Within r²SCAN, Pt3O8 (R-3, #148) (under biaxial strain of +2% in the (0001) plane, other dimensions fixed) is found to have a calculated band gap of 0.00 eV.
Within HSE06, Co2B (P63/mmc, #194) is found to have a calculated band gap of 0.00 eV. Experiment gives Co2B (I4/mcm) a band gap of 0 eV (a metal, no gap).
Within LDA, cubic K2SnCl6 (Fm-3m, #225) (ε_biax = +1% in the (001) plane) is found to have an energy relative to the unstrained cell of 0.453 meV/atom and a mean in-plane stress, positive in tension of 0.280 GPa.
Cd2Hg2ZnTe5 (I-4m2, #119) was studied in AM05, where its calculated band gap equals 0.24 eV.